Calculated properties

We ran r2SCAN+rVV10 on the reaction O-AlMe(OiPr)* + NH2 → O-AlMe(OCMe2)* + NH3 (hydrogen abstraction by a radical; following O-H* + AlMe2(OiPr) → O-AlMe(OiPr)* + CH4; the grafted Al is bonded to one O and one OH of the surface) on α-cristobalite SiO2(101) with a single-silanol density of 4.9 nm⁻² (1.63 nm² cell) (remark: the saddle may be that of another motion) and found that its N-H distance at the transition state (a bond that the reaction forms) is 2.44 Å and its C-H distance at the transition state (a bond that the reaction breaks) is 1.12 Å.